First-principles data

Task: estimate the transition-state theory on rev-vdW-DF2//r2SCAN+rVV10 result for the reaction Hf(OtBu)4 → C16H35HfO4* + H* (by C-H scission; Hf(OtBu)4 = tetrakis(tert-butoxo)hafnium) at a full inhibitor layer of 3-hexyne (bound by hexyne → C6H9* + ½ H2; 3.2 per nm²), less one molecule per cell, on bare Ru(0001) (1.57 nm² cell, gas at 10 Pa) (remark: not checked against measurements; assumes that the H is carried off; with estimated vibrations).
Answer: lg(r_net / s⁻¹) per site, competing pathways excluded, T = 150 °C -14.4, lg(r_net / s⁻¹) per site, competing pathways excluded, T = 250 °C -12.8 and lg(r_net / s⁻¹) per site, competing pathways excluded, T = 350 °C -11.6

Task: estimate the transition-state theory on rev-vdW-DF2//r2SCAN+rVV10 result for the reaction [C6H5N]H* + MoOF4 → [C6H5N]MoOF3* + HF at a full inhibitor layer of aniline (bound by aniline → C6H6N* + ½ H2; 2.6 per nm²) on clean Mo(110) surface (cell footprint 1.54 nm², gas pressure set to 10 Pa) (remark: not checked against measurements; each molecule is taken to wait as the bound ion; its electronic state is in doubt; the adsorbed precursor is ionized, so this holds only at about one per cell; with estimated vibrations).
Answer: lg(r_net / s⁻¹) per site, competing pathways excluded, T = 250 °C -6.2, lg(r_net / s⁻¹) per site, competing pathways excluded, T = 400 °C -4.1 and lg(r_net / s⁻¹) per site, competing pathways excluded, T = 550 °C -3.3

Q: What does transition-state theory on rev-vdW-DF2//r2SCAN+rVV10 give for the reaction C2H3O2* + H2O → AcOH + OH* at a full inhibitor layer of acetic acid (bound by AcOH + OH* → C2H3O2* + H2O; 0.7 per nm²) on methyl-functionalized amorphous SiO₂ (model of SiOCH) with 2.8 Si-CH₃/nm² and 1.4 OH/nm² (cell footprint 1.45 nm², gas pressure set to 10 Pa) (remark: r2SCAN+rVV10 missed its lab check on layers' densities and losses; one patch of a glass that a learned potential made; the slab may have a lower form)?
A: The lg(r_net / s⁻¹) per site, competing pathways excluded, T = 150 °C is -0.5, the lg(r_net / s⁻¹) per site, competing pathways excluded, T = 250 °C is -0.5, the lg(r_net / s⁻¹) per site, competing pathways excluded, T = 350 °C is -0.4 and the lg(r_net / s⁻¹) per site, competing pathways excluded, T = 450 °C is -0.4.

Q: What does transition-state theory on r2SCAN+rVV10 give for the reaction MeSH → SMe* + H* (by S-H scission; MeSH = methanethiol) on clean Cu(111) surface (cell footprint 0.88 nm², gas pressure set to 10 Pa) (remark: this method missed its lab check on sticking probabilities; assumes that the H is carried off)?
A: The lg(r_net / s⁻¹) per site, competing pathways excluded, T = 150 °C is 4.6, the lg(r_net / s⁻¹) per site, competing pathways excluded, T = 250 °C is 4.5, the lg(r_net / s⁻¹) per site, competing pathways excluded, T = 350 °C is 4.4 and the lg(r_net / s⁻¹) per site, competing pathways excluded, T = 450 °C is 4.3.

Task: estimate the transition-state theory on ωB97M-V//r2SCAN+rVV10 result for the reaction O-H* + TiCl4 → O-TiCl3* + HCl on amorphous TiO2 with 4.1 OH per nm² (1.46 nm² cell, gas at 10 Pa) (remark: r2SCAN+rVV10 missed its lab check on sticking probabilities; a higher saddle may lie on the way; one patch of a glass that a learned potential made; the adsorbed molecule has a nearly broken bond).
Answer: lg(r_net / s⁻¹) per site, competing pathways excluded, T = 150 °C 4.3, lg(r_net / s⁻¹) per site, competing pathways excluded, T = 250 °C 4.2, lg(r_net / s⁻¹) per site, competing pathways excluded, T = 350 °C 4.2 and lg(r_net / s⁻¹) per site, competing pathways excluded, T = 450 °C 4.2

Q: What does transition-state theory on rev-vdW-DF2//r2SCAN+rVV10 give for the reaction O-H* + HfCl4 → O-HfCl3* + HCl at a full inhibitor layer of (dimethylamino)trimethylsilane (bound by SiMe3(NMe2) + H* → SiC3H9* + C2H7N; 3.4 per nm²) on amorphous InGaZnO₄ film surface with an areal OH density of 6.9/nm² (cell footprint 1.16 nm², gas pressure set to 10 Pa) (remark: not checked against measurements; a product has no bond to the surface, and might desorb; a surface atom is drawn up, over an unknown barrier; from a constrained structure, not a true saddle; one patch of a glass that a learned potential made; the slab has a lower form; the true top may be higher; with estimated vibrations)?
A: The lg(r_net / s⁻¹) per site, competing pathways excluded, T = 150 °C is -18.6, the lg(r_net / s⁻¹) per site, competing pathways excluded, T = 250 °C is -15.5 and the lg(r_net / s⁻¹) per site, competing pathways excluded, T = 350 °C is -13.3.

Q: What does transition-state theory on optB88-vdW//r2SCAN+rVV10 give for the reaction [C2H2N3]* + MoCl5 → Cl* + [C2H2N3]MoCl4 at a full inhibitor layer of 1,2,4-triazole (bound by triazole + NH2* → C2H2N3* + NH3; 3.4 per nm²), less one molecule per cell, on amorphous Si₃N₄, surface groups: 4.3 NH₂/nm² + 4.3 NH/nm² (cell footprint 1.16 nm², gas pressure set to 10 Pa) (remark: not checked against measurements; its edge-sharing tetrahedra may be unusually reactive; one patch of a glass that a learned potential made; the slab has a lower form; with estimated vibrations)?
A: The lg(r_net / s⁻¹) per site, competing pathways excluded, T = 250 °C is -5.6, the lg(r_net / s⁻¹) per site, competing pathways excluded, T = 400 °C is -3.2 and the lg(r_net / s⁻¹) per site, competing pathways excluded, T = 550 °C is -2.8.

Task: estimate the transition-state theory on rev-vdW-DF2//r2SCAN+rVV10 result for the reaction HfCp2Cl2 → C10H9Cl2Hf* + H* (by C-H scission; HfCp2Cl2 = dichlorobis(cyclopentadienyl)hafnium) at a full inhibitor layer of acetic acid (bound by AcOH → C2H3O2* + ½ H2; 7.4 per nm²) on clean W(110) surface (cell footprint 1.48 nm², gas pressure set to 10 Pa) (remark: not checked against measurements; from a constrained structure, not a true saddle; the final products' energy is unknown; the inhibitors move aside, over an unknown barrier; with estimated vibrations).
Answer: lg(r_net / s⁻¹) per site, competing pathways excluded, T = 150 °C -71.7, lg(r_net / s⁻¹) per site, competing pathways excluded, T = 250 °C -58.3 and lg(r_net / s⁻¹) per site, competing pathways excluded, T = 350 °C -49.2